Computed values

According to r2SCAN+rVV10 with HSE06 band edges, Im-3m Cs(110) on C2/c Bi2Se3O10(110) (remark: this method failed a lab check: a barrier's change between two metals on one substrate) has an electron barrier of 1.33 eV and a hole barrier of 3.37 eV.
According to r2SCAN with HSE06 band edges, Fe₃Si deposited on GaP(110) (remark: this method failed a lab check: a barrier's change between two contacts on one III–V crystal; this method failed a lab check: a barrier's change between two nitrides or other such compounds on Si or Ge) has an electron barrier of 0.981 eV and a hole barrier of 1.25 eV.
According to r2SCAN+rVV10 with HSE06 band edges, kesterite Cu₂ZnSnS₄(100) with a tetragonal NbPd₃(001) overlayer (remark: this method failed a lab check: a barrier's change between two metals on one substrate) has an electron barrier of 0.639 eV and a hole barrier of 0.690 eV.
According to r2SCAN with HSE06 band edges, Cu on Si(111) has an electron barrier of 0.709 eV and a hole barrier of 0.410 eV. Experiment gives Cu on Si a Schottky barrier for electrons of 0.58 eV (300 K, n-type) and a Schottky barrier for holes of 0.46 eV (300 K).
At the r2SCAN+rVV10 with HSE06 band edges level, rhombohedral BiFeO₃(112̄0) with a cubic LaRh₂(110) overlayer (remark: this method failed a lab check: a barrier's change between two metals on one substrate) shows an electron barrier of 1.06 eV and a hole barrier of 2.32 eV.
At the r2SCAN+rVV10 with HSE06 band edges level, orthorhombic LaYO₃(100) with a hexagonal YB₂(101̄1) overlayer (remark: this method failed a lab check: a barrier's change between two metals on one substrate) shows an electron barrier of 1.87 eV and a hole barrier of 4.49 eV.
According to r2SCAN+rVV10 with HSE06 band edges, cubic ZnAl₂O₄(110) with a cubic ScPd₃(110) overlayer (remark: this method failed a lab check: a barrier's change between two metals on one substrate) has an electron barrier of 2.51 eV and a hole barrier of 3.53 eV.
At the r2SCAN with HSE06 band edges level, TaC deposited on GaAs(100) (remark: this method failed a lab check: a barrier's change between two contacts on one III–V crystal; this method failed a lab check: a barrier's change between two nitrides or other such compounds on Si or Ge) shows an electron barrier of 0.447 eV and a hole barrier of 0.778 eV.
At the r2SCAN+rVV10 with HSE06 band edges level, rhombohedral SrCN₂(011̄2) with a tetragonal TaTe₄(110) overlayer, lattice match 2 (remark: this method failed a lab check: a barrier's change between two metals on one substrate) shows an electron barrier of 3.39 eV and a hole barrier of 1.02 eV.
According to r2SCAN+rVV10 with HSE06 band edges, P4/mbm Ta3B2(100) on P42/mnm TiO2(110) (remark: this method failed a lab check: a barrier's change between two metals on one substrate) has an electron barrier of 0.470 eV and a hole barrier of 2.90 eV.
According to r2SCAN+rVV10 with HSE06 band edges, 1L-PdSe₂ supported on Mo(100) (remark: the sheet didn't stay whole; this method failed a lab check: a barrier's change between two contacts, against spectra) has an electron barrier of 1.35 eV and a hole barrier of 0.896 eV.
At the r2SCAN with HSE06 band edges level, ZrSi deposited on BAs(110) (remark: this method failed a lab check: a barrier's change between two contacts on one III–V crystal; this method failed a lab check: a barrier's change between two nitrides or other such compounds on Si or Ge) shows an electron barrier of 1.50 eV and a hole barrier of 0.260 eV.
According to r2SCAN+rVV10 with HSE06 band edges, Pm-3m YAg(100) on Aea2 Si2CN4(100) (remark: this method failed a lab check: a barrier's change between two metals on one substrate) has an electron barrier of 2.02 eV and a hole barrier of 3.75 eV.
According to r2SCAN with HSE06 band edges, Au on CdTe(110) (remark: this method failed a lab check: a barrier's change between two contacts on one III–V crystal; this method failed a lab check: a barrier's change between two nitrides or other such compounds on Si or Ge) has an electron barrier of 0.293 eV and a hole barrier of 0.950 eV. As measured, Au on CdTe has a Schottky barrier for electrons of 0.6 eV (low-resistivity n-type) and a Schottky barrier for holes of 0.68 eV (interface Fermi level above valence-band maximum).
According to r2SCAN+rVV10 with HSE06 band edges, hexagonal K₃Sb(0001) with a rhombohedral Bi(0001) overlayer (remark: this method failed a lab check: a barrier's change between two metals on one substrate) has an electron barrier of 0.613 eV and a hole barrier of 0.255 eV.
At the r2SCAN+rVV10 with HSE06 band edges level, tetragonal InGaSb₂(100) [zincblende (110)] with an α-Ti₃AlC₂(0001) overlayer (remark: this method failed a lab check: a barrier's change between two metals on one substrate) shows an electron barrier of -0.153 eV and a hole barrier of 0.265 eV.
At the r2SCAN+rVV10 with HSE06 band edges level, rhombohedral MgCN₂(011̄2) with a rock-salt GdSb(100) overlayer, lattice match 2 (remark: this method failed a lab check: a barrier's change between two metals on one substrate; 4f levels left out) shows an electron barrier of 1.69 eV and a hole barrier of 3.33 eV.
According to r2SCAN with hybrid band edges, an a-Ba₀.₇La₀.₃O₁.₁₅/GaN gate stack (remark: a learned potential made the glass; this method failed a lab check: barrier for electrons) has an electron barrier of 1.23 eV.
At the r2SCAN+rVV10 with HSE06 band edges level, Ag(111) on KBr(110) (rock salt structure) shows an electron barrier of 2.33 eV. Experiment gives Ag on KBr a Schottky barrier for electrons of 4.3 eV (single crystal, evaporated Ag on cleaved face, Fowler plot, internal photoemission).
At the r2SCAN+rVV10 with HSE06 band edges level, 1L-WSe₂ supported on Ru(101̄0) (remark: this method failed a lab check: a barrier's change between two contacts, against spectra) shows an electron barrier of 0.859 eV and a hole barrier of 0.890 eV.
According to r2SCAN+rVV10 with HSE06 band edges, orthorhombic GeSe(100) with a cubic TiN(100) overlayer (remark: this method failed a lab check: a barrier's change between two metals on one substrate) has an electron barrier of 0.161 eV and a hole barrier of 1.17 eV.
At the r2SCAN with HSE06 band edges level, V₃Si deposited on SiGe(100) shows an electron barrier of 0.670 eV and a hole barrier of 0.364 eV.
According to r2SCAN with HSE06 band edges, K deposited on CdSe(0001) (remark: this method failed a lab check: a barrier's change between two contacts on one III–V crystal; this method failed a lab check: a barrier's change between two nitrides or other such compounds on Si or Ge) has an electron barrier of 0.146 eV and a hole barrier of 1.27 eV.
At the r2SCAN+rVV10 with HSE06 band edges level, Pm-3m VIr3(100) on P-43m Cu3VS4(100), fit 2 (remark: this method failed a lab check: a barrier's change between two metals on one substrate) shows an electron barrier of 0.704 eV and a hole barrier of 1.30 eV.